{"formula": "adsorbate-free W(110) against non-crystalline Si3N4 with 4.3 NH2 and 4.3 NH per square nanometre", "case": "initial uptake of triethylaluminium after the inhibitor (dimethylamino)trimethylsilane (100 Pa; a full layer wherever it stays), precursor at 10 Pa", "xc": "transition-state theory on r2SCAN+rVV10 (no better than guessing on published processes)", "remark": "this method missed its lab check on sticking probabilities; first steps on ideal surfaces, not a film's selectivity; one patch of a glass that a learned potential made; the slab has a lower form; this approach missed its lab check on selectivity; uptake on W(110) is rough", "lg of the substrate-to-substrate uptake rate ratio, W(110) divided by Si3N4, T = 150 °C": -6.0, "lg of the substrate-to-substrate uptake rate ratio, W(110) divided by Si3N4, T = 250 °C": -6.1}